DFT results

formula, symmetry, theory, remark, magnetic moment [μB per atom]
CsGdBeTe3, Cmcm, r²SCAN, -, 0.00
Sb3OS3, "P6_3/m, no. 176", r²SCAN+rVV10, -, 0.00
Ru2Sc7Te2, "Imm2, no. 44", HSE06, the magnetic order is undecided, 0.14
Ga2TeS2, "I4_1md, no. 109", r²SCANh, -, 0.00